## ZnO (zinc oxide), Pt on the Zn site (PtZn), charge -1, spin 1/2, about Cs symmetry, nucleus: Zn with 4 O at 1.96 to 1.97 Å, 5.02 Å from the atom with the most spin
hybrid DFT (HSE06) results
remark: the isotropic part lacks core polarization
principal ⁶⁷Zn hyperfine value (smallest in size): 5.89 MHz
principal ⁶⁷Zn hyperfine value (middle in size): 6.01 MHz
principal ⁶⁷Zn hyperfine value (largest in size): 7.47 MHz

## AlN (aluminum nitride), Ge–Zn complex (GeAl–ZnAl), charge +1, spin 1/2, about C1 symmetry, nucleus: Zn with 4 N at 1.95 to 2.22 Å, part of the defect, 2.22 Å from the atom with the most spin
hybrid DFT (HSE06) results
remark: the isotropic part lacks core polarization
principal ⁶⁷Zn hyperfine value (smallest in size): -35.4 MHz
principal ⁶⁷Zn hyperfine value (middle in size): -59.9 MHz
principal ⁶⁷Zn hyperfine value (largest in size): -63.2 MHz

## InGaZnO4 [P2/m], W on In's site next to Zn on Ga's site, Ga and Zn ordered in rows, charge 0, spin 1, on the In site with 6 O at a mean 2.19 Å, about Cs symmetry, nucleus: Zn with 4 O at 1.97 to 2.07 Å, part of the defect, 3.62 Å from the atom with the most spin
hybrid DFT (HSE06) results
remark: sensitive to the k-mesh; the isotropic part lacks core polarization
principal ⁶⁷Zn hyperfine value (smallest in size): 1.86 MHz
principal ⁶⁷Zn hyperfine value (middle in size): 1.91 MHz
principal ⁶⁷Zn hyperfine value (largest in size): 2.33 MHz